Simulation summary

According to r2SCAN, Ca3La2Ir2 (C2/m) has a volume-normalised absorption cross-section of a small spherical particle in water over 400–700 nm of 20 μm²/μm³ and a volume-normalised absorption cross-section of a small spherical particle in water over 700–1350 nm of 7.1 μm²/μm³.
According to r2SCAN, SrMg6Ag2 (P4/mmm) has a volume-normalised absorption cross-section of a small spherical particle in water over 400–700 nm of 11 μm²/μm³ and a volume-normalised absorption cross-section of a small spherical particle in water over 700–1350 nm of 2.3 μm²/μm³.
According to r2SCAN, Hf2V2GeSi (P4mm) has a volume-normalised absorption cross-section of a small spherical particle in water over 400–700 nm of 13 μm²/μm³ and a volume-normalised absorption cross-section of a small spherical particle in water over 700–1350 nm of 4.5 μm²/μm³.
At the r2SCAN+rVV10 level, NaBa2O (Cmme) shows a volume-normalised absorption cross-section of a small spherical particle in water over 400–700 nm of 51 μm²/μm³ and a volume-normalised absorption cross-section of a small spherical particle in water over 700–1350 nm of 22 μm²/μm³.
At the r2SCAN level, MnFe3Si8 (P4/mmm) shows a volume-normalised absorption cross-section of a small spherical particle in water over 400–700 nm of 7.9 μm²/μm³ and a volume-normalised absorption cross-section of a small spherical particle in water over 700–1350 nm of 4.6 μm²/μm³.
At the r2SCAN level, MgZrMo (P4/nmm) shows a volume-normalised absorption cross-section of a small spherical particle in water over 400–700 nm of 12 μm²/μm³ and a volume-normalised absorption cross-section of a small spherical particle in water over 700–1350 nm of 4.5 μm²/μm³.
At the r2SCAN level, Sc3RhIn3Si2 (P-62m) shows a volume-normalised absorption cross-section of a small spherical particle in water over 400–700 nm of 9.9 μm²/μm³ and a volume-normalised absorption cross-section of a small spherical particle in water over 700–1350 nm of 4.1 μm²/μm³.
At the r2SCAN level, Ca3Ga2Sn2 (C2/m) shows a volume-normalised absorption cross-section of a small spherical particle in water over 400–700 nm of 16 μm²/μm³ and a volume-normalised absorption cross-section of a small spherical particle in water over 700–1350 nm of 5.6 μm²/μm³.
At the r2SCAN level, Y4Rh2Zn5 (P2/m) shows a volume-normalised absorption cross-section of a small spherical particle in water over 400–700 nm of 23 μm²/μm³ and a volume-normalised absorption cross-section of a small spherical particle in water over 700–1350 nm of 5.0 μm²/μm³.
At the r2SCAN level, Rb2Au3Tl (Pmma) shows a volume-normalised absorption cross-section of a small spherical particle in water over 400–700 nm of 24 μm²/μm³ and a volume-normalised absorption cross-section of a small spherical particle in water over 700–1350 nm of 5.5 μm²/μm³.
At the r2SCAN level, Y2InSn (Amm2) shows a volume-normalised absorption cross-section of a small spherical particle in water over 400–700 nm of 15 μm²/μm³ and a volume-normalised absorption cross-section of a small spherical particle in water over 700–1350 nm of 7.9 μm²/μm³.
According to r2SCAN, La4Cu2In5 (P2/m) has a volume-normalised absorption cross-section of a small spherical particle in water over 400–700 nm of 20 μm²/μm³ and a volume-normalised absorption cross-section of a small spherical particle in water over 700–1350 nm of 5.5 μm²/μm³.
At the r2SCAN+rVV10 level, ScTeSe4 (C2/m) shows a volume-normalised absorption cross-section of a small spherical particle in water over 400–700 nm of 6.0 μm²/μm³ and a volume-normalised absorption cross-section of a small spherical particle in water over 700–1350 nm of 5.8 μm²/μm³.
At the r2SCAN level, YIrGa3 (P21/m) shows a volume-normalised absorption cross-section of a small spherical particle in water over 400–700 nm of 16 μm²/μm³ and a volume-normalised absorption cross-section of a small spherical particle in water over 700–1350 nm of 5.6 μm²/μm³.
According to r2SCAN, Sr3Mg7Pd4 (C2/m) has a volume-normalised absorption cross-section of a small spherical particle in water over 400–700 nm of 32 μm²/μm³ and a volume-normalised absorption cross-section of a small spherical particle in water over 700–1350 nm of 3.8 μm²/μm³.
According to r2SCAN, Mg2NiSi2 (C2/m) has a volume-normalised absorption cross-section of a small spherical particle in water over 400–700 nm of 12 μm²/μm³ and a volume-normalised absorption cross-section of a small spherical particle in water over 700–1350 nm of 7.2 μm²/μm³.
At the r2SCAN level, Hf3Ni2Cu (Cmmm) shows a volume-normalised absorption cross-section of a small spherical particle in water over 400–700 nm of 21 μm²/μm³ and a volume-normalised absorption cross-section of a small spherical particle in water over 700–1350 nm of 6.7 μm²/μm³.
At the r2SCAN level, Hf6SiBi2 (P-62m) shows a volume-normalised absorption cross-section of a small spherical particle in water over 400–700 nm of 16 μm²/μm³ and a volume-normalised absorption cross-section of a small spherical particle in water over 700–1350 nm of 3.7 μm²/μm³.
At the r2SCAN level, Ni3Si (I4/mmm) shows a volume-normalised absorption cross-section of a small spherical particle in water over 400–700 nm of 21 μm²/μm³ and a volume-normalised absorption cross-section of a small spherical particle in water over 700–1350 nm of 4.3 μm²/μm³.
At the r2SCAN level, La8ZnAl2 (Immm) shows a volume-normalised absorption cross-section of a small spherical particle in water over 400–700 nm of 15 μm²/μm³ and a volume-normalised absorption cross-section of a small spherical particle in water over 700–1350 nm of 3.5 μm²/μm³.
At the r2SCAN level, La2ZrIr4Ge3 (P-4m2) shows a volume-normalised absorption cross-section of a small spherical particle in water over 400–700 nm of 11 μm²/μm³ and a volume-normalised absorption cross-section of a small spherical particle in water over 700–1350 nm of 6.0 μm²/μm³.
At the r2SCAN level, Zr2RuAl3 (R-3m) shows a volume-normalised absorption cross-section of a small spherical particle in water over 400–700 nm of 18 μm²/μm³ and a volume-normalised absorption cross-section of a small spherical particle in water over 700–1350 nm of 4.9 μm²/μm³.
At the r2SCAN level, La6CoZn2 (P-62m) shows a volume-normalised absorption cross-section of a small spherical particle in water over 400–700 nm of 16 μm²/μm³ and a volume-normalised absorption cross-section of a small spherical particle in water over 700–1350 nm of 3.4 μm²/μm³.
According to r2SCAN, Ca2RhAu3Ga4 (P-4m2) has a volume-normalised absorption cross-section of a small spherical particle in water over 400–700 nm of 23 μm²/μm³ and a volume-normalised absorption cross-section of a small spherical particle in water over 700–1350 nm of 4.2 μm²/μm³.